When a Zn atom (bonded to 5 O; to 4 O without the defect; 3.84 Å from the defect) at an O vacancy (charge 0; the missing O was bonded to 1 In, 1 Ga and 1 Zn; nearest metals Ga at 1.4 Å, Zn at 1.5 Å, In at 2.8 Å, Ga at 3.3 Å and Zn at 3.5 Å) in amorphous mixed oxide of indium, gallium and zinc in the atomic proportions 1:1:4 is calculated with DFT (r2SCAN) (remark: not checked against measurements; a learned potential made the glass; with the core hole its sign may differ), the Zn 1s binding energy shift without final-state effects, relative to the Zn average in the defect-free film is 0.11 eV and the Zn 1s binding energy shift in the initial-state approximation, relative to the same atom without the defect is -0.28 eV.
We ran DFT (r2SCAN) on a Zn atom (bonded to 3 O; 3.81 Å from the defect) at an O vacancy (charge 0; the missing O was bonded to 2 Ga and 1 Zn; nearest metals Ga at 1.3 Å, Ga at 1.7 Å, Zn at 2.3 Å, Ga at 3.1 Å and Zn at 3.1 Å) in amorphous mixed oxide of indium, gallium and zinc in the atomic proportions 1:3:6 (remark: not checked against measurements; a learned potential made the glass; with the core hole its sign may differ) and found that its Zn 1s binding energy shift without final-state effects, relative to the Zn average in the defect-free film is 0.78 eV and its Zn 1s binding energy shift in the initial-state approximation, relative to the same atom without the defect is 0.06 eV.
When a Zn atom (bonded to 4 O; 2.57 Å from the defect) at interstitial H (charge +1; as a hydroxyl; nearest metals Ga at 2.3 Å, Zn at 2.6 Å, Zn at 2.8 Å, Ga at 3.3 Å and In at 3.5 Å) in amorphous InGaZnO4 with a low mass density of 5.24 g cm⁻³ is calculated with DFT (r2SCAN) (remark: not checked against measurements; a learned potential made the glass; without the cell's charged background, about 0.2 eV higher per unit of positive charge; with the core hole its sign may differ), the Zn 1s binding energy shift without final-state effects, relative to the Zn average in the defect-free film is -0.01 eV and the Zn 1s binding energy shift in the initial-state approximation, relative to the same atom without the defect is 0.29 eV.
When a Zn atom (bonded to 4 O; 3.94 Å from the defect) at an O vacancy (charge 0; the missing O was bonded to 2 In and 1 Zn; nearest metals In at 1.7 Å, Zn at 2.0 Å, In at 2.2 Å, In at 3.1 Å and Zn at 3.8 Å) in amorphous In-Zn-O with In:Zn = 1:1 is calculated with DFT (r2SCAN) (remark: not checked against measurements; a learned potential made the glass; with the core hole its sign may differ), the Zn 1s binding energy shift without final-state effects, relative to the Zn average in the defect-free film is 0.24 eV and the Zn 1s binding energy shift in the initial-state approximation, relative to the same atom without the defect is -0.14 eV.
When a Zn atom (bonded to 4 O; 2.39 Å from the defect) at an O vacancy holding two H (charge +2; as one H on metal and a hydroxyl; the missing O was bonded to 3 Ga; nearest metals Ga at 1.6 Å, Ga at 2.0 Å, Ga at 2.3 Å, Zn at 3.1 Å and Ga at 3.2 Å) in amorphous Ga-Zn-O with Ga:Zn = 2:1 is calculated with DFT (r2SCAN) (remark: not checked against measurements; a learned potential made the glass; without the cell's charged background, about 0.2 eV higher per unit of positive charge; with the core hole its sign may differ), the Zn 1s binding energy shift without final-state effects, relative to the Zn average in the defect-free film is 0.36 eV and the Zn 1s binding energy shift in the initial-state approximation, relative to the same atom without the defect is 0.61 eV.
We ran DFT (r2SCAN) on a Zn atom (bonded to 5 O; 3.08 Å from the defect) at an O vacancy (charge +2; the missing O was bonded to 1 In and 2 Zn; nearest metals Zn at 2.2 Å, Zn at 2.3 Å, In at 2.4 Å, Zn at 3.1 Å and In at 3.1 Å) in amorphous In-Ga-Zn oxide (In:Ga:Zn = 2:1:3) (remark: not checked against measurements; a learned potential made the glass; without the cell's charged background, about 0.2 eV higher per unit of positive charge; with the core hole its sign may differ) and found that its Zn 1s binding energy shift without final-state effects, relative to the Zn average in the defect-free film is -0.69 eV and its Zn 1s binding energy shift in the initial-state approximation, relative to the same atom without the defect is 0.14 eV.
We ran DFT (r2SCAN) on a Zn atom (bonded to 4 O; to 5 O without the defect; 2.24 Å from the defect) at an O vacancy (charge 0; the missing O was bonded to 2 In and 1 Zn; nearest metals In at 1.4 Å, In at 2.1 Å, Zn at 2.2 Å, In at 3.2 Å and Zn at 3.3 Å) in amorphous mixed oxide of indium, gallium and zinc in the atomic proportions 5:1:3 (remark: not checked against measurements; a learned potential made the glass; with the core hole its sign may differ) and found that its Zn 1s binding energy shift without final-state effects, relative to the Zn average in the defect-free film is 0.38 eV and its Zn 1s binding energy shift in the initial-state approximation, relative to the same atom without the defect is 0.57 eV.
When a Zn atom (bonded to 5 O; 3.84 Å from the defect) at an O vacancy holding one H (charge +1; as H on metal; the missing O was bonded to 1 In, 1 Ga and 1 Zn; nearest metals Ga at 1.8 Å, Zn at 1.9 Å, In at 2.2 Å, In at 3.5 Å and Ga at 3.5 Å) in amorphous mixed oxide of indium, gallium and zinc in the atomic proportions 2:1:2 is calculated with DFT (r2SCAN) (remark: not checked against measurements; a learned potential made the glass; without the cell's charged background, about 0.2 eV higher per unit of positive charge; with the core hole its sign may differ), the Zn 1s binding energy shift without final-state effects, relative to the Zn average in the defect-free film is -0.55 eV and the Zn 1s binding energy shift in the initial-state approximation, relative to the same atom without the defect is 0.06 eV.
When a Zn atom (bonded to 4 O; 3.39 Å from the defect) at an O vacancy holding one H (charge -1; as H on metal; the missing O was bonded to 4 In; nearest metals In at 1.7 Å, In at 2.2 Å, In at 2.3 Å, In at 2.6 Å and In at 3.7 Å) in amorphous In-Ga-Zn oxide (In:Ga:Zn = 5:1:6) is calculated with DFT (r2SCAN) (remark: not checked against measurements; a learned potential made the glass; it may ionize in a larger cell; metals trap two of the electrons, and in HSE06 such forms are almost never as stable as charge +1; without the cell's charged background, about 0.2 eV higher per unit of positive charge; with the core hole its sign may differ), the Zn 1s binding energy shift without final-state effects, relative to the Zn average in the defect-free film is -0.03 eV and the Zn 1s binding energy shift in the initial-state approximation, relative to the same atom without the defect is 0.05 eV.
We ran DFT (r2SCAN) on a Zn atom (bonded to 4 O; 2.54 Å from the defect) at interstitial H (charge -1; as a hydroxyl; nearest metals Zn at 2.3 Å, Zn at 2.4 Å, Zn at 2.5 Å, Zn at 2.7 Å and Zn at 2.9 Å) in amorphous In-Zn-O with In:Zn = 1:3 (remark: not checked against measurements; a learned potential made the glass; it may ionize in a larger cell; metals trap two of the electrons, and in HSE06 such forms are almost never as stable as charge +1; includes a lasting rearrangement of the glass; without the cell's charged background, about 0.2 eV higher per unit of positive charge; with the core hole its sign may differ) and found that its Zn 1s binding energy shift without final-state effects, relative to the Zn average in the defect-free film is 0.03 eV and its Zn 1s binding energy shift in the initial-state approximation, relative to the same atom without the defect is 0.16 eV.
When a Zn atom (bonded to 5 O; to 4 O without the defect; 3.69 Å from the defect) at an O vacancy holding one H (charge -1; as H on metal; the missing O was bonded to 1 In, 1 Ga and 1 Zn; nearest metals Zn at 1.8 Å, In at 2.3 Å, Ga at 2.8 Å, Zn at 3.2 Å and Ga at 3.5 Å) in amorphous In-Ga-Zn oxide (In:Ga:Zn = 1:3:2) is calculated with DFT (r2SCAN) (remark: not checked against measurements; a learned potential made the glass; metals trap two of the electrons, and in HSE06 such forms are almost never as stable as charge +1; includes a lasting rearrangement of the glass; without the cell's charged background, about 0.2 eV higher per unit of positive charge; with the core hole its sign may differ), the Zn 1s binding energy shift without final-state effects, relative to the Zn average in the defect-free film is 0.12 eV and the Zn 1s binding energy shift in the initial-state approximation, relative to the same atom without the defect is -0.28 eV.
When a Zn atom (bonded to 4 O; 3.53 Å from the defect) at an O vacancy holding two H (charge +2; as one H on metal and a hydroxyl; the missing O was bonded to 3 In and 1 Zn; nearest metals In at 2.0 Å, Zn at 2.1 Å, In at 2.3 Å, In at 2.7 Å and Ga at 3.1 Å) in amorphous mixed oxide of indium, gallium and zinc in the atomic proportions 4:2:3 is calculated with DFT (r2SCAN) (remark: not checked against measurements; a learned potential made the glass; without the cell's charged background, about 0.2 eV higher per unit of positive charge; with the core hole its sign may differ), the Zn 1s binding energy shift without final-state effects, relative to the Zn average in the defect-free film is 0.18 eV and the Zn 1s binding energy shift in the initial-state approximation, relative to the same atom without the defect is -0.11 eV.
We ran DFT (r2SCAN) on a Zn atom (neighbours O at 1.94, 1.97, 2.15 and 2.43 Å; H at 1.66 Å; nearest metal Zn at 2.97 Å; 1.66 Å from the defect) at an O vacancy holding one H (charge -1; as H on metal; the missing O was bonded to 1 In, 1 Ga and 1 Zn; nearest metals In at 2.0 Å, Zn at 2.1 Å, Ga at 2.6 Å, Ga at 3.2 Å and Zn at 3.5 Å) in amorphous mixed oxide of indium, gallium and zinc in the atomic proportions 1:2:1 (remark: not checked against measurements; a learned potential made the glass; metals trap two of the electrons, and in HSE06 such forms are almost never as stable as charge +1; includes a lasting rearrangement of the glass; without the cell's charged background, about 0.2 eV higher per unit of positive charge; with the core hole its sign may differ) and found that its Zn 1s binding energy shift without final-state effects, relative to the Zn average in the defect-free film is 0.43 eV and its Zn 1s binding energy shift in the initial-state approximation, relative to the same atom without the defect is 0.65 eV.
When a Zn atom (bonded to 4 O; 3.49 Å from the defect) at an O vacancy (charge +2; the missing O was bonded to 2 Ga and 1 Zn; nearest metals Zn at 2.0 Å, Ga at 2.2 Å, Ga at 2.3 Å, Ga at 2.5 Å and Ga at 3.3 Å) in amorphous mixed oxide of indium, gallium and zinc in the atomic proportions 2:1:1 is calculated with DFT (r2SCAN) (remark: not checked against measurements; a learned potential made the glass; without the cell's charged background, about 0.2 eV higher per unit of positive charge; with the core hole its sign may differ), the Zn 1s binding energy shift without final-state effects, relative to the Zn average in the defect-free film is 0.36 eV and the Zn 1s binding energy shift in the initial-state approximation, relative to the same atom without the defect is 0.17 eV.
When a Zn atom (bonded to 3 O; to 4 O without the defect; 2.58 Å from the defect) at an O vacancy holding two H (charge +2; as one H on metal and a hydroxyl; the missing O was bonded to 2 Ga and 2 Zn; nearest metals Ga at 1.8 Å, Zn at 2.6 Å, Zn at 2.9 Å, Ga at 3.0 Å and Zn at 3.1 Å) in amorphous Ga-Zn-O with Ga:Zn = 1:1 is calculated with DFT (r2SCAN) (remark: not checked against measurements; a learned potential made the glass; without the cell's charged background, about 0.2 eV higher per unit of positive charge; with the core hole its sign may differ), the Zn 1s binding energy shift without final-state effects, relative to the Zn average in the defect-free film is 0.81 eV and the Zn 1s binding energy shift in the initial-state approximation, relative to the same atom without the defect is 0.42 eV.
When a Zn atom (bonded to 4 O; 2.04 Å from the defect) at an O vacancy (charge +2; the missing O was bonded to 4 Zn; nearest metals Zn at 1.9 Å, Zn at 2.0 Å, Zn at 2.1 Å, Zn at 2.5 Å and Zn at 2.9 Å) in amorphous In-Zn oxide (In:Zn = 1:5) is calculated with DFT (r2SCAN) (remark: not checked against measurements; a learned potential made the glass; without the cell's charged background, about 0.2 eV higher per unit of positive charge; with the core hole its sign may differ), the Zn 1s binding energy shift without final-state effects, relative to the Zn average in the defect-free film is 0.84 eV and the Zn 1s binding energy shift in the initial-state approximation, relative to the same atom without the defect is 0.52 eV.
When a Zn atom (bonded to 4 O; 3.02 Å from the defect) at an O vacancy holding two H (charge 0; as two H on metals; the missing O was bonded to 2 Ga and 1 Zn; nearest metals Ga at 1.8 Å, Zn at 2.0 Å, Zn at 2.5 Å, Zn at 2.6 Å and Zn at 3.5 Å) in amorphous Ga-Zn-O with Ga:Zn = 1:2 is calculated with DFT (r2SCAN) (remark: not checked against measurements; a learned potential made the glass; includes a lasting rearrangement of the glass; with the core hole its sign may differ), the Zn 1s binding energy shift without final-state effects, relative to the Zn average in the defect-free film is 0.07 eV and the Zn 1s binding energy shift in the initial-state approximation, relative to the same atom without the defect is -0.20 eV.
When a Zn atom (bonded to 3 O; 3.61 Å from the defect) at an O vacancy (charge +2; the missing O was bonded to 2 In and 2 Zn; nearest metals In at 2.0 Å, Zn at 2.4 Å, In at 2.7 Å, Zn at 2.8 Å and In at 3.4 Å) in amorphous mixed oxide of indium, gallium and zinc in the atomic proportions 4:1:1 is calculated with DFT (r2SCAN) (remark: not checked against measurements; a learned potential made the glass; includes a lasting rearrangement of the glass; without the cell's charged background, about 0.2 eV higher per unit of positive charge; with the core hole its sign may differ), the Zn 1s binding energy shift without final-state effects, relative to the Zn average in the defect-free film is 0.73 eV and the Zn 1s binding energy shift in the initial-state approximation, relative to the same atom without the defect is 0.00 eV.
We ran DFT (r2SCAN) on a Zn atom (neighbours O at 1.90, 1.99 and 2.09 Å; H at 1.65 Å; nearest metal Zn at 2.77 Å; 1.65 Å from the defect) at an O vacancy holding one H (charge +1; as H on metal; the missing O was bonded to 1 In, 1 Ga and 2 Zn; nearest metals Zn at 2.0 Å, Zn at 2.0 Å, In at 2.5 Å, Ga at 2.9 Å and Ga at 3.2 Å) in amorphous mixed oxide of indium, gallium and zinc in the atomic proportions 3:1:2 (remark: not checked against measurements; a learned potential made the glass; without the cell's charged background, about 0.2 eV higher per unit of positive charge; with the core hole its sign may differ) and found that its Zn 1s binding energy shift without final-state effects, relative to the Zn average in the defect-free film is 0.53 eV and its Zn 1s binding energy shift in the initial-state approximation, relative to the same atom without the defect is 0.49 eV.
When a Zn atom (with a share of the trapped electrons; neighbours O at 1.95, 2.05 and 2.42 Å; nearest metal In at 2.73 Å; 3.73 Å from the defect) at interstitial H (charge -1; as a hydroxyl; nearest metals Ga at 2.3 Å, Ga at 2.8 Å, In at 2.9 Å, Zn at 2.9 Å and In at 3.3 Å) in amorphous mixed oxide of indium, gallium and zinc in the atomic proportions 2:2:1 is calculated with DFT (r2SCAN) (remark: not checked against measurements; a learned potential made the glass; metals trap two of the electrons, and in HSE06 such forms are almost never as stable as charge +1; includes a lasting rearrangement of the glass; without the cell's charged background, about 0.2 eV higher per unit of positive charge; with the core hole its sign may differ), the Zn 1s binding energy shift without final-state effects, relative to the Zn average in the defect-free film is 0.49 eV and the Zn 1s binding energy shift in the initial-state approximation, relative to the same atom without the defect is 0.87 eV.
We ran DFT (r2SCAN) on a Zn atom (bonded to 4 O; 2.42 Å from the defect) at interstitial H (charge -1; as a hydroxyl; nearest metals Zn at 2.4 Å, Ga at 2.6 Å, Ga at 2.7 Å, Zn at 3.0 Å and Ga at 3.0 Å) in amorphous mixed oxide of indium, gallium and zinc in the atomic proportions 1:1:2 (remark: not checked against measurements; a learned potential made the glass; metals trap two of the electrons, and in HSE06 such forms are almost never as stable as charge +1; without the cell's charged background, about 0.2 eV higher per unit of positive charge; with the core hole its sign may differ) and found that its Zn 1s binding energy shift without final-state effects, relative to the Zn average in the defect-free film is 0.51 eV and its Zn 1s binding energy shift in the initial-state approximation, relative to the same atom without the defect is -0.37 eV.
When a Zn atom (bonded to 4 O; 2.18 Å from the defect) at an O vacancy (charge +2; the missing O was bonded to 3 In and 2 Zn; nearest metals Zn at 2.2 Å, In at 2.4 Å, In at 2.4 Å, Zn at 2.4 Å and In at 2.6 Å) in amorphous In-Zn-O with In:Zn = 1:2 is calculated with DFT (r2SCAN) (remark: not checked against measurements; a learned potential made the glass; without the cell's charged background, about 0.2 eV higher per unit of positive charge; with the core hole its sign may differ), the Zn 1s binding energy shift without final-state effects, relative to the Zn average in the defect-free film is 0.05 eV and the Zn 1s binding energy shift in the initial-state approximation, relative to the same atom without the defect is 0.22 eV.
We ran DFT (r2SCAN) on a Zn atom (neighbours O at 1.91, 1.99 and 2.00 Å; H at 1.62 Å; nearest metal In at 3.01 Å; 1.62 Å from the defect) at an O vacancy holding one H (charge -1; as H on metal; the missing O was bonded to 2 In and 1 Zn; nearest metals Ga at 1.1 Å, Zn at 1.8 Å, Zn at 2.0 Å, In at 3.3 Å and Zn at 3.4 Å) in amorphous mixed oxide of indium, gallium and zinc in the atomic proportions 3:1:1 (remark: not checked against measurements; a learned potential made the glass; it may ionize in a larger cell; metals trap two of the electrons, and in HSE06 such forms are almost never as stable as charge +1; without the cell's charged background, about 0.2 eV higher per unit of positive charge; with the core hole its sign may differ) and found that its Zn 1s binding energy shift without final-state effects, relative to the Zn average in the defect-free film is 0.43 eV and its Zn 1s binding energy shift in the initial-state approximation, relative to the same atom without the defect is 0.40 eV.
We ran DFT (r2SCAN) on a Zn atom (bonded to 4 O; to 5 O without the defect; 2.36 Å from the defect) at an O vacancy (charge +2; the missing O was bonded to 3 Ga and 1 Zn; nearest metals Ga at 1.9 Å, Zn at 2.4 Å, Ga at 2.4 Å, Ga at 2.5 Å and Ga at 3.2 Å) in amorphous Ga-Zn-O with Ga:Zn = 5:1 (remark: not checked against measurements; a learned potential made the glass; without the cell's charged background, about 0.2 eV higher per unit of positive charge; with the core hole its sign may differ) and found that its Zn 1s binding energy shift without final-state effects, relative to the Zn average in the defect-free film is 0.65 eV and its Zn 1s binding energy shift in the initial-state approximation, relative to the same atom without the defect is 0.72 eV.